Simulation summary

HSE06-D3(BJ)//r2SCAN+rVV10 gives the reaction Si-H* + SiMe3(NMe2) → Si-SiMe3* + HNMe2 (SiMe3(NMe2) = (dimethylamino)trimethylsilane) on Si(100)(2×1) saturated with one OH/H pair per dimer (all OH on one side of the row) (1.18 nm² cell) (remark: r2SCAN+rVV10 missed its lab check on barriers) an activation barrier from the adsorbed state of 1.39 eV and an apparent activation energy relative to the separated reactants of 0.54 eV.

optB88-vdW//r2SCAN+rVV10 gives the reaction O-[C4H12NSi]* + Ru(acac)3 → O-Ru(acac)2* + [C4H12NSi]acac (Ru(acac)3 = tris(acetylacetonato)ruthenium) at a full inhibitor layer of bis(dimethylamino)dimethylsilane (bound by SiMe2(NMe2)2 + H* → SiC4H12N* + C2H7N; 2.1 per nm²) on a-SiO$_{2}$ with a surface OH coverage of 4.1 per nm² (1.45 nm² cell) (remark: not checked against measurements; a higher saddle may lie on the way; crowded by its periodic images; one patch of a glass that a learned potential made; the slab has a lower form) an activation barrier from the adsorbed state of 3.69 eV.